Simulation summary

formula & space group & case & method & remark & isotropic ⁴³Ca hyperfine coupling a [MHz] & anisotropic ⁴³Ca hyperfine constant b (A∥ = a + 2b) [MHz] \\
\hline
monoclinic ZrO$_{2}$ & - & complex of an O vacancy and Ca substituting for Zr, charge +1, spin 1/2, on the O site with 3 Zr at a mean 2.09 Å, about C1 symmetry, nucleus: Ca with 6 O at 2.21 to 2.33 Å, part of the defect, 2.27 Å from the atom with the most spin & PBEsol on HSE06 geometries & this charge is never the stable one; the isotropic part lacks core polarization & 2.01 & -0.48 \\
beta-Ga$_{2}$O$_{3}$ & - & complex of Fe substituting for Ga and Ca substituting for Ga, charge -1, spin 5/2, on the Ga site with 6 O at a mean 2.00 Å and the Ga site with 6 O at a mean 2.00 Å, about C1 symmetry, nucleus: Ca with 6 O at 2.16 to 2.31 Å, part of the defect, 3.08 Å from the atom with the most spin & HSE06 & the isotropic part lacks core polarization & -0.41 & -0.17 \\
hexagonal GaN & - & complex of Zn substituting for Ga and Ca substituting for Ga, charge -1, spin 1/2, about Cs symmetry, nucleus: Ca with 4 N at 2.21 to 2.26 Å, part of the defect, 2.23 Å from the atom with the most spin & r²SCAN on HSE06 geometries & the isotropic part lacks core polarization & -11.1 & -6.29 \\
monoclinic HfO$_{2}$ & #14 & complex of N substituting for O and Ca substituting for Hf, charge +2, spin 1/2, on the O site with 3 Hf at a mean 2.08 Å, about C1 symmetry, nucleus: Ca with 6 O at 2.11 to 2.32 Å and 1 N at 2.49 Å, part of the defect, 2.49 Å from the atom with the most spin & PBEsol on HSE06 geometries & the isotropic part lacks core polarization & -2.36 & -0.41 \\